Calculated properties

CsZnSbBr5Cl (P1) by HSE06 (remark: doubtful: it includes the strain energy of another functional's geometry) => CsZnSbCl6–CsZnSbBr6 mixing energy (P312 endmembers as reference) 0.029 meV per atom
CsZnSbBrCl5 (P1) by LDA (remark: doubtful: it includes the strain energy of another functional's geometry) => CsZnSbCl6–CsZnSbBr6 mixing energy (P312 endmembers as reference) -0.697 meV per atom